Crystal & Symmetry & System & Functional & Remark & Result \\
\hline
O-site Cl dopant in amorphous InGaZnO (In/Ga/Zn = 4/2/3) & - & at an O site originally bonded to Ga at 1.89 Å, Ga at 1.92 Å, In at 2.29 Å, In at 2.30 Å, Fermi level at the conduction band minimum, against ½Cl2 and ½O2 & DD-PBE0 & a learned potential made the glass; not checked against measurements; one site in one model; includes a lasting rearrangement of the glass & charged-state formation energy (q = -1) 4.18 eV \\
decomposition of chemisorbed or physisorbed CH3CH2CH2 to surface-bound CH3CH2CH and H on N/Ti-terminated TiN(100) & - & - & RPBE//rev-vdW-DF2 & - & ETS − EIS, with the adsorbed reactant as initial state 2.29 eV \\
gas-phase dissociative ionization e⁻ + SiCl(NMe2) → SiCl⁺ + NMe2 + 2 e⁻ & - & - & PBE0-D3(BJ)//ωB97X-D3(BJ) & not checked against measurements & thermodynamic threshold energy at 0 K 11.34 eV \\
initially bare m-ZrO2(-111) after adsorption of 0.8 HBr/nm² & - & reaction HBr(g) → HBr(surface, split or whole), 1.33 nm² cell & r2SCAN+rVV10 & not checked against measurements & average reaction energy from zero to this coverage -2.25 eV \\
2H-AlN & - & Si atom occupying a N lattice site, net spin 1 μB at charge +4 and 2 μB at charge +3 & HISS & it has rearranged away from the named sites; one charge is never the lowest (negative U); an unsure charge correction; one vibration describes it poorly; such barriers missed their lab check, and real ones can be far lower & Eb (Marcus), electron capture, q = +4 1.46 eV; Marcus-theory energy barrier to hole capture, initial charge +3 0.01 eV \\
SiO2 on (001) silicon (model 4) & - & O atom (bonded to 2 Si at 1.63 to 1.66 Å with an angle of 133°; 1.2 Å into the Si from the interface) in a stack & hybrid DFT (HSE06) & one small model of the interface & O IAO charge (ground state) -0.90 e \\
polar o-phase (Pca21) HfO2 (101) film with 8 layers of metal ions and vacuum on both sides & - & polar axis c, with 1 HF taken up on each face per 36 Å² cell & r2SCAN+rVV10 & not checked against measurements & mean metal–ligand bond distance ⟨d⟩ in metal layer 1 numbered from the positive polar face 2.073 Å; mean metal–ligand bond distance ⟨d⟩ in metal layer 2 numbered from the positive polar face 2.111 Å; mean metal–ligand bond distance ⟨d⟩ in metal layer 3 numbered from the positive polar face 2.125 Å; mean metal–ligand bond distance ⟨d⟩ in metal layer 4 numbered from the positive polar face 2.117 Å; mean metal–ligand bond distance ⟨d⟩ in metal layer 5 numbered from the positive polar face 2.117 Å; mean metal–ligand bond distance ⟨d⟩ in metal layer 6 numbered from the positive polar face 2.121 Å \\
aqueous [Cu(C3H4N2)2(H2O)4]²⁺ & - & octahedral, doublet, ligand bound by 2 ring N, protonated at ring N ×2; ligand, in any protonation state: pyrazole & B3LYP-D4/C-PCM with no outer waters & - & d(O–H) of the most positively charged hydrogen 0.972 Å; zero-point vibrational energy 639.4 kJ mol⁻¹; coordination number of copper 6 \\
borosilicate glass (4 B : 15 Si) with a single K interstitial & - & Fermi level at mid-gap & DD-PBE0 on r2SCAN geometries & not checked against measurements; the glass is a bond-switching model & stable charge state q 1 e \\
gaseous ScOF & - & name: fluorooxoscandium & r2SCAN-D4//ωB97X-D3(BJ) & not checked against measurements & IP_vert 9.86 eV; adiabatic ionization energy 9.21 eV; vertical electron affinity EA_v 1.11 eV; adiabatic electron affinity 1.20 eV; vertical electron detachment energy of the anion 1.23 eV \\
bare Si(100) p(2×2) surface with tilted dimers & - & surface Si atom (bonded to 3 Si, and to Si of the adsorbate; 0.3 Å below the adsorbate-free surface's top heavy atom) beside intact adsorbed Si2Cl6, coverage 0.85 per nm² & r2SCAN+rVV10 & at best metastable, as a reacted form is lower & d_min(Si–Si) 2.35 Å; longest Si–Si bond length 2.40 Å; bond distance r(Si–Si) to the adsorbate 2.35 Å \\
gas-phase dissociation BH2(tBu) → BH2 + tBu & - & - & CCSD(T)//ωB97X-D3(BJ) & not checked against measurements & ΔE_diss(0 K) 4.10 eV \\
gaseous Ta(OEt) & - & name: ethoxotantalum & ωB97X-D3(BJ) & - & zero-point vibrational energy 1.915 eV \\
In-Ga-Zn oxide (amorphous, 1:3:6 metal atomic ratio) & - & O atom (neighbours Ga at 1.83 Å (which has 3 O), Zn at 2.04 Å (4 O), Zn at 2.12 Å (4 O), Zn at 2.21 Å (3 O); 2.49 Å from the defect) at an O vacancy (charge 0; the missing O was bonded to 1 Ga and 3 Zn; nearest metals Zn at 1.4 Å, Zn at 1.6 Å, Zn at 2.0 Å, Ga at 2.5 Å and Zn at 2.9 Å) & r2SCAN with a full core hole & such values missed their lab check; a learned potential made the glass & oxygen K-edge absorption threshold shift ΔE relative to the same atom in the absence of the defect -0.82 eV; E_centroid(with defect) − E_centroid(without defect) for the same atom's O K-edge absorption -0.22 eV \\
gas-phase reaction Si(tBu)(NMe2)3 → Si(NMe2)3 + tBu & - & - & CCSD(T)//PBE0-D3(BJ) & - & BDE at 298 K 337.3 kJ mol⁻¹ \\
acid dissociation [Sn(OH)2(H2O)] ⇌ [Sn(OH)3]⁻ + H⁺ in water & - & - & ωB97M-V/SMD//B3LYP-D4 with 12 explicit outer waters plus a DLPNO-CCSD(T) correction found without them & the same calculation in ωB97M-V/SMD missed its lab check; the method's mean absolute error on like measurements is 1.9 log units & −log Ka at 25 °C 7.2 \\
Ge & Fd-3m & substitutional Se on the Ge site at the (111) extrinsic stacking fault, charge 0 & r2SCAN (VASP) & - & relaxation volume far from the fault 11.7 Å^3 \\
wurtzite AlN with Hf on 6.25% of the cation sites and compensating vacancies on 2.08% of the cation sites & - & (0001) film at -1% biaxial strain, one quasi-random Al44Hf3N48 cell, single domain & DFT (LDA) & not checked against measurements & e33 1.63 C/m²; e31 -0.67 C/m²; e15 -0.44 C/m²; piezoelectric modulus e31,f of a laterally clamped film -1.23 C/m² \\
MnCl2 bulk phase & R-3m & etch reaction MnCl2(s) + CO(g) → MnCl2(CO)(g) & rev-vdW-DF2//r2SCAN+rVV10 & only r2SCAN+rVV10 has a lab check's verdict & net reaction energy per atom removed 1.53 eV \\
dissociative ionization of gaseous Rh(C2H4) by electron impact yielding Rh⁺ + C2H4 + 2 e⁻ & - & - & ωB97M-V//ωB97X-D3(BJ) & not checked against measurements; an atom's spin-orbit lowering may be too small & thermodynamic threshold energy at 0 K 8.94 eV \\
indium gallium zinc oxide (InGaZnO4) & P2/m & Mg atom occupying a Zn lattice site, with its cations ordered, in its lowest form at each charge & DD-r2SCAN & not checked against measurements & lowest principal elastic dipole moment at charge 0 (positive sign: defect expands the lattice) -1.3 eV; middle principal value of the elastic dipole tensor Pij at q = 0 (positive = expands the crystal) -0.4 eV; highest principal component of the elastic dipole tensor, P_max (charge state 0, positive for expansion of the host) 0.1 eV \\
HfO2 in the tetragonal P42/nmc structure with Gd replacing 3.12% of the cations and F replacing 1.56% of the anions & - & stress-free, one quasi-random Hf31GdO63F cell & r2SCAN+rVV10 & not checked against measurements & shortest pseudocubic lattice parameter 5.061 Å; intermediate axis length of the pseudocubic unit cell 5.062 Å; largest pseudocubic lattice parameter 5.189 Å \\
substoichiometric polar Pca2_1 Hf0.5Zr0.5O2 with uncompensated oxygen vacancies occupying 1.56% of the O sublattice & - & stress-free, one quasi-random Hf16Zr16O63 cell, single domain, axis 1 the long one and 3 along the polarization as counted from fluorite & DFT (r2SCAN) & not checked against measurements & stiffness matrix element C44 91 GPa; stiffness matrix element C55 89 GPa; stiffness matrix element C66 129 GPa \\
gaseous C3H9B3Cl3N3 (SMILES CN1B(Cl)N(C)B(Cl)N(C)B1Cl) & - & from the crystal with space group P-1, 4 formula units per primitive cell & rev-vdW-DF2 & - & net dipole moment 0.01 D; lowest harmonic frequency 48 cm-1; ⟨B–Cl⟩ 1.785 Å; ⟨B–N⟩ 1.434 Å \\
α-cristobalite SiO2(101) with 4.9 single Si-OH groups per nm² & - & reaction O-SiMe2(NMe2)* + H2O → O-SiMe2(OH)* + HNMe2 (co-reactant's ligand exchange; following O-H* + SiMe2(NMe2)2 → O-SiMe2(NMe2)* + HNMe2; the grafted Si is bonded to one O of the surface), 1.63 nm² cell & ωB97M-V//r2SCAN+rVV10 & r2SCAN+rVV10 missed its lab check on barriers; a higher saddle may lie on the way & Ea from the adsorbed state 0.96 eV; apparent barrier referenced to separated reactants 0.27 eV; Ea,rev (from adsorbed products) 0.72 eV \\
the gas-phase ion-pair formation e⁻ + SiF4(NMe3) → SiF3(NMe3)⁺ + F⁻ + e⁻ & - & - & PBE0-D3(BJ)//ωB97X-D3(BJ) & not checked against measurements & thermodynamic threshold energy at 0 K 8.25 eV \\
strontium substituted on the hafnium site at the 180° domain wall on (010) in ferroelectric Pca2_1 Hf0.5Zr0.5O2 & - & with the tetragonal pattern kept and the polar layers in register, cations ordered in planes that alternate along c, charge -2, defect at (0, 0, 0) of the non-polar parent's cell, one defect per 53 Å² of wall & LDA on r2SCAN+rVV10 geometries & not checked against measurements; the wall slides freely from some places; the wall is held partway through a step, so it depends on the defects' spacing; uncorrected for its images' field, which can attract the wall & defect–domain-wall binding energy (positive = attractive) 0.350 eV \\
amorphous Si3N4 with 4.3 NH2 and 4.3 NH per nm² & - & reaction N-H* + HfCp(NMe2)3 → N-Hf(C5H5)(NMe2)2* + HNMe2 (HfCp(NMe2)3 = (cyclopentadienyl)tris(dimethylamido)hafnium) at a full inhibitor layer of pivalic acid (bound by tBuCOOH + NH2* → C5H9O2* + NH3; 3.4 per nm²), less one molecule per cell,, 1.16 nm² cell, gas at 10 Pa & transition-state theory on HSE06-D3(BJ)//r2SCAN+rVV10 & not checked against measurements; from a constrained structure, not a true saddle; its edge-sharing tetrahedra may be unusually reactive; one patch of a glass that a learned potential made; the slab has a lower form; with estimated vibrations & Arrhenius Ea of the reaction from the adsorbed state at 250 °C 3.91 eV; common logarithm of the forward reaction rate coefficient (per second, from the adsorbed state) at 250 °C -26.7; log10 of the reaction probability per impingement at T = 250 °C -38.6 \\
single adatom of Ru on Mo(110) with one quarter of its top-layer sites taken by Ga & - & - & r2SCAN+rVV10 & this method missed its lab check on metal adatoms; the added element's arrangement is assumed & energy change on adsorbing an isolated atom on the surface (negative if bound) -5.700 eV \\
O interstitial near the o-HfO2(100)/a-SiO2 interface & - & 1.3 Å into the amorphous SiO2 from interface 1, bonded to 1 O + 1 Si at charge 0, bonded to 1 Hf + 1 Si at charge -2 & hybrid DFT (HSE06) & one site in one model; this method missed its lab check & E(0/-2) − Ev, orthorhombic HfO2 2.17 eV; transition level below conduction band of orthorhombic HfO2 (0/-2) 3.86 eV; thermodynamic charge-state transition energy (0/-2) measured from the valence band top of amorphous SiO2 2.71 eV; E_CBM(a-SiO2) − ε(0/-2) 4.76 eV \\
Si(CH3)(OC(CF3)(CHC(CF3)(O)))* → SiOC(CF3)(CHC(CF3)(O))* + CH3* on Cu(111) & - & - & optB88-vdW//rev-vdW-DF2 & not checked against measurements & energy of reaction with all species adsorbed separately 1.32 eV \\
(Zn, Mo)-codoped w-AlN with Zn on 6.25% and Mo on 2.08% of cation sites & - & stress-free, one quasi-random Al44Zn3MoN48 cell & r2SCAN+rVV10 & this method missed its lab check & ε∞ perpendicular to c 4.52; high-frequency dielectric constant parallel to the c axis 4.85 \\